Simulation summary

Within PBEsol ΔSCF on HSE06 geometries, a Ge atom (bonded to 1 Si at 2.43 Å and 2 Ge at 2.46 to 2.61 Å; 2.0 Å from the defect's centre; 4.9 Å into the Si0.5Ge0.5 from the interface) at a Si vacancy (charge -1; spin moment 1 μB; 3.5 Å into the Si0.5Ge0.5 from the interface) in a stack of fully strained Si0.5Ge0.5 on Si(001) (remark: atoms' shifts narrowly missed their lab check; one small model of the interface) is found to have an initial-state part of the defect-induced Ge 2p BE shift (same atom, with vs. without the defect) of -0.11 eV.